DFT results

Formula  Symmetry  Functional  Formation energy [eV/atom]  lab value
NaCaB5O6(OH)6·5H2O  P-1  B3LYP  -1.7  -
alpha-Ta5Si3  I4/mcm  BLYP  -0.4  formation enthalpy = -335 kJ/mol, or -0.434 eV/atom (298 K)